Calculations on K3BaSbTe (P-6m2, #187) with r²SCAN+rVV10, at 300 K with vibrations yield an equilibrium volume at 300 K (r2SCAN + phonons) of 38.68 Å³ per atom.